Simulation summary

trigonal ordered Ga$_{0.5}$Al$_{0.5}$N [P3m1] (-1% biaxial strain parallel to (0001)) was studied in DFT-PBE, where its mean electron mass equals 0.24 electron masses.